At the DD-r2SCAN + one-dimensional multiphonon theory with HSE06 coupling level, interstitial N in monoclinic HfO2 in P21/c (net spin 0 μB at charge -1 and 1 μB at charge -2) (remark: a lower electronic state was found; one charge is never the lowest (negative U); one vibration describes it poorly; from an extrapolated curve; such values missed their lab check badly, and real capture can be far faster) shows a σ_n(T = 300 K) for direct multiphonon capture of an electron at a defect of charge -1 of 6.4e-22 cm².